First-principles data

## Sc-doped tetragonal (P42/nmc) Hf0.5Zr0.5O2 with Sc on 6.25% of cation sites and compensating vacancies on 1.56% of O sites, epitaxially strained to the (111) plane of the polar phase at +2% biaxial strain, in its own lowest-energy orientation, single Hf15Zr15Sc2O63 SQS
DFT (LDA) results
remark: not checked against measurements; the tetragonal cell is distorted, and is tetragonal only on average
pseudocubic short-axis length: 5.041 Å
intermediate edge length of the pseudocubic cell: 5.061 Å
largest of the three pseudocubic cell lengths: 5.137 Å

## Ti-doped antipolar orthorhombic Pbca HfO2 with 6.25% of the cation sites occupied by Ti, epitaxially strained to the (111) plane of the polar phase at +1% biaxial strain, in its own lowest-energy orientation, single Hf30Ti2O64 SQS
r²SCAN+rVV10 results
remark: not checked against measurements
pseudocubic short-axis length: 5.002 Å
intermediate edge length of the pseudocubic cell: 5.054 Å
largest of the three pseudocubic cell lengths: 5.233 Å

## P21/c-phase ZrO2 with 6.25% of the cation sites taken by La and 3.12% of the anion sites taken by H, stress-free, Zr30La2O62H2 SQS supercell, one configuration
DFT-r2SCAN results
remark: not checked against measurements
pseudocubic short-axis length: 5.182 Å
intermediate edge length of the pseudocubic cell: 5.256 Å
largest of the three pseudocubic cell lengths: 5.345 Å

## tetragonal (P42/nmc) Hf0.5Zr0.5O2 with Gd on 12.5% of the cation sites and compensating vacancies on 3.12% of the O sites, clamped to the polar phase's (111) plane at +2% biaxial strain, in its own lowest orientation, one quasi-random Hf14Zr14Gd4O62 cell
r²SCAN+rVV10 results
remark: not checked against measurements; the tetragonal cell is distorted, and is tetragonal only on average
pseudocubic short-axis length: 5.155 Å
intermediate edge length of the pseudocubic cell: 5.171 Å
largest of the three pseudocubic cell lengths: 5.210 Å

## Ba:ZrO2 in the antipolar Pbca phase, 3.12 cation% Ba, with compensating V_O on 1.56% of O sites, stress-free, Zr31BaO63 SQS supercell, one configuration
DFT (LDA) results
remark: not checked against measurements
pseudocubic short-axis length: 4.988 Å
intermediate edge length of the pseudocubic cell: 5.061 Å
largest of the three pseudocubic cell lengths: 5.230 Å

## non-polar Pbcn phase of Hf0.75Zr0.25O2, stress-free, Hf24Zr8O64 SQS supercell, one configuration
DFT-PBEsol results
pseudocubic short-axis length: 4.924 Å
intermediate edge length of the pseudocubic cell: 5.200 Å
largest of the three pseudocubic cell lengths: 5.707 Å

## HfO2:Ba,Mo (6.25 and 6.25 cat%, respectively) in the monoclinic P21/c phase, stress-free, Hf28Ba2Mo2O64 SQS supercell, one configuration
DFT-PBEsol results
remark: not checked against measurements
pseudocubic short-axis length: 5.167 Å
intermediate edge length of the pseudocubic cell: 5.176 Å
largest of the three pseudocubic cell lengths: 5.377 Å

## monoclinic (P21/c) HfO2 with Cr on 12.5% of the cation sites and compensating vacancies on 3.12% of the O sites, stress-free, one quasi-random Hf28Cr4O62 cell
DFT-r2SCAN results
remark: not checked against measurements
pseudocubic short-axis length: 5.111 Å
intermediate edge length of the pseudocubic cell: 5.127 Å
largest of the three pseudocubic cell lengths: 5.285 Å

## tetragonal (P42/nmc) HfO2 with Y on 12.5% of the cation sites and compensating vacancies on 3.12% of the O sites, with the dopants clustered on neighbouring sites, relaxed lattice, Hf28Y4O62 simulation cell
DFT (LDA) results
remark: not checked against measurements
pseudocubic short-axis length: 5.035 Å
intermediate edge length of the pseudocubic cell: 5.042 Å
largest of the three pseudocubic cell lengths: 5.092 Å

## Mg-doped tetragonal (P42/nmc) ZrO2 with Mg on 9.38% of cation sites and compensating vacancies on 4.69% of O sites, stress-free, Zr29Mg3O61 SQS supercell, one configuration
DFT (LDA) results
remark: not checked against measurements
pseudocubic short-axis length: 5.020 Å
intermediate edge length of the pseudocubic cell: 5.022 Å
largest of the three pseudocubic cell lengths: 5.060 Å

## P42/nmc tetragonal ZrO2 containing 6.25% lanthanum and 6.25% niobium on the metal sites, stress-free, Zr28La2Nb2O64 SQS supercell, one configuration
DFT (LDA) results
remark: not checked against measurements
pseudocubic short-axis length: 5.056 Å
intermediate edge length of the pseudocubic cell: 5.091 Å
largest of the three pseudocubic cell lengths: 5.125 Å

## (Al, Ce)-codoped Hf0.5Zr0.5O2 in the antipolar Pbca structure (6.25% and 3.12% cation substitution, respectively, with compensating vacancies at 1.56% of O sites), stress-free, Zr15Hf14Al2CeO63 SQS supercell, one configuration
DFT (LDA) results
remark: not checked against measurements
pseudocubic short-axis length: 4.968 Å
intermediate edge length of the pseudocubic cell: 5.003 Å
largest of the three pseudocubic cell lengths: 5.170 Å

## La,Ga-codoped m-ZrO2 (P21/c), 6.25% La and 6.25% Ga per cation site, compensating V_O on 3.12% of O sites, stress-free, Zr28La2Ga2O62 SQS supercell, one configuration
r²SCAN+rVV10 results
remark: not checked against measurements
pseudocubic short-axis length: 5.142 Å
intermediate edge length of the pseudocubic cell: 5.218 Å
largest of the three pseudocubic cell lengths: 5.313 Å

## tetragonal (P42/nmc) Hf0.5Zr0.5O2 with Y on 3.12% of the cation sites, Sc on 3.12% of the cation sites and compensating vacancies on 1.56% of the O sites, stress-free, one quasi-random Hf15Zr15YScO63 cell
DFT-HSE06 results
remark: not checked against measurements
pseudocubic short-axis length: 5.075 Å
intermediate edge length of the pseudocubic cell: 5.076 Å
largest of the three pseudocubic cell lengths: 5.178 Å

## tetragonal (P42/nmc) Hf0.5Zr0.5O2 with Ba on 3.12% of the cation sites and compensating vacancies on 1.56% of the O sites, clamped to the polar phase's (111) plane at +2% biaxial strain, in its own lowest orientation, one quasi-random Zr16Hf15BaO63 cell
r²SCAN+rVV10 results
remark: not checked against measurements; the tetragonal cell is distorted, and is tetragonal only on average
pseudocubic short-axis length: 5.136 Å
intermediate edge length of the pseudocubic cell: 5.169 Å
largest of the three pseudocubic cell lengths: 5.191 Å

## tetragonal (P42/nmc) ZrO2 with Al on 6.25% of the cation sites, Sc on 6.25% of the cation sites and compensating vacancies on 3.12% of the O sites, stress-free, one quasi-random Zr28Al2Sc2O62 cell
DFT-r2SCAN results
remark: not checked against measurements; the tetragonal cell is distorted, and is tetragonal only on average
pseudocubic short-axis length: 5.087 Å
intermediate edge length of the pseudocubic cell: 5.093 Å
largest of the three pseudocubic cell lengths: 5.174 Å

## Y-doped tetragonal (P42/nmc) ZrO2 with Y on 6.25% of cation sites and compensating vacancies on 1.56% of O sites, epitaxially strained to the (001) plane of the polar phase at -2% biaxial strain, in its own lowest-energy orientation, single Zr30Y2O63 SQS
DFT-r2SCAN results
remark: not checked against measurements
pseudocubic short-axis length: 4.986 Å
intermediate edge length of the pseudocubic cell: 5.151 Å
largest of the three pseudocubic cell lengths: 5.190 Å

## Ce-doped m-HfO2 (P21/c), 12.5 cat% Ce, stress-free, Hf28Ce4O64 SQS supercell, one configuration
DFT-PBEsol results
pseudocubic short-axis length: 5.164 Å
intermediate edge length of the pseudocubic cell: 5.210 Å
largest of the three pseudocubic cell lengths: 5.329 Å

## La-substituted m-phase HfO2 (P21/c) with a La cation fraction of 12.5% and a compensating O-vacancy fraction of 3.12%, epitaxially strained to the (111) plane of the polar phase at +2% biaxial strain, in its own lowest-energy orientation, single Hf28La4O62 SQS
DFT (LDA) results
remark: not checked against measurements
pseudocubic short-axis length: 4.993 Å
intermediate edge length of the pseudocubic cell: 5.118 Å
largest of the three pseudocubic cell lengths: 5.302 Å

## Ca-doped tetragonal (P42/nmc) HfO2 with Ca on 3.12% of cation sites and compensating vacancies on 1.56% of O sites, epitaxially strained to the (001) plane of the polar phase at -1% biaxial strain, in its own lowest-energy orientation, single Hf31CaO63 SQS
r²SCAN+rVV10 results
remark: not checked against measurements
pseudocubic short-axis length: 4.971 Å
intermediate edge length of the pseudocubic cell: 5.080 Å
largest of the three pseudocubic cell lengths: 5.183 Å

## Ge-doped antipolar orthorhombic Pbca Hf0.5Zr0.5O2 with 6.25% of the cation sites occupied by Ge, epitaxially strained to the (001) plane of the polar phase at -2% biaxial strain, in its own lowest-energy orientation, single Hf15Zr15Ge2O64 SQS
DFT-r2SCAN results
remark: not checked against measurements
pseudocubic short-axis length: 4.928 Å
intermediate edge length of the pseudocubic cell: 5.107 Å
largest of the three pseudocubic cell lengths: 5.196 Å

## t-Hf0.5Zr0.5O2 (space group P42/nmc) co-doped with 6.25% Gd and 3.12% Ce on cation sites plus 1.56% compensating V_O per O site, stress-free, Zr15Hf14Gd2CeO63 SQS supercell, one configuration
r²SCAN+rVV10 results
remark: not checked against measurements
pseudocubic short-axis length: 5.102 Å
intermediate edge length of the pseudocubic cell: 5.121 Å
largest of the three pseudocubic cell lengths: 5.175 Å

## ZrO2:Sc,Nb (12.5 and 12.5 cat%, respectively) in the monoclinic P21/c phase, stress-free, Zr24Sc4Nb4O64 SQS supercell, one configuration
DFT-HSE06 results
remark: not checked against measurements
pseudocubic short-axis length: 5.117 Å
intermediate edge length of the pseudocubic cell: 5.165 Å
largest of the three pseudocubic cell lengths: 5.302 Å

## P42/nmc tetragonal ZrO2 containing 3.12% calcium and 3.12% molybdenum on the metal sites, stress-free, Zr30CaMoO64 SQS supercell, one configuration
DFT-r2SCAN results
remark: not checked against measurements
pseudocubic short-axis length: 5.101 Å
intermediate edge length of the pseudocubic cell: 5.109 Å
largest of the three pseudocubic cell lengths: 5.229 Å